HLE17 gives a tellurium substitutional on sulfur (next to 2 Sn and 1 Ti) in a sheet of TiSn3S2Se6 (25% Te) (remark: doubtful) a conduction band minimum below the vacuum level of 6.89 eV.
DFT-PBEsol predicts that the (001) facet of lutetium orthoaluminate perovskite (5.1 Å film) has a conduction band minimum below the vacuum level of 2.33 eV.
WC gives the (100) facet of MgZn2Te3 in I-4m2, no. 119 (4.4 Å film) a conduction band minimum below the vacuum level of 3.28 eV.
DFT-HSE06 predicts that the (001) facet of Fe2GeO5 in Cmcm, no. 63 (14.2 Å film) has a conduction band minimum below the vacuum level of 5.99 eV.